Simulation summary

According to GGA-PBEsol, BaSrY₂O₅ [#8] has a speed of sound (shear waves, polycrystal) of 2.918 km/s and a Debye temperature ΘD from the average sound velocity of 382.4 K.
At the MACE-MPA-0 (machine-learned potential) level, NbTa₆W₂ [#71] shows a speed of sound (shear waves, polycrystal) of 1.908 km/s and a Debye temperature ΘD from the average sound velocity of 246.0 K.
According to PET-OMat-S (machine-learned potential), FeRu₂Sn₃ [#74] has a speed of sound (shear waves, polycrystal) of 2.692 km/s and a Debye temperature ΘD from the average sound velocity of 331.5 K.
According to MACE-MPA-0 (machine-learned potential), ordered Sr₀.₅Ca₀.₅ZnO₂ [#31] has a speed of sound (shear waves, polycrystal) of 3.164 km/s and a Debye temperature ΘD from the average sound velocity of 439.7 K.
According to PET-OMAD-S (machine-learned potential), Zn₆Te₅S [#157] has a speed of sound (shear waves, polycrystal) of 2.075 km/s and a Debye temperature ΘD from the average sound velocity of 231.9 K.
According to PET-OMat-S (machine-learned potential), NiPt₃Cu₁₂ [#229] has a speed of sound (shear waves, polycrystal) of 2.219 km/s and a Debye temperature ΘD from the average sound velocity of 319.4 K.
According to PET-OMat-S (machine-learned potential), La₃Ni₄InGa [#8] has a speed of sound (shear waves, polycrystal) of 1.618 km/s and a Debye temperature ΘD from the average sound velocity of 198.1 K.
At the PET-OMat-S (machine-learned potential) level, NiCu₆Ru₂ [#71] shows a speed of sound (shear waves, polycrystal) of 2.344 km/s and a Debye temperature ΘD from the average sound velocity of 340.3 K.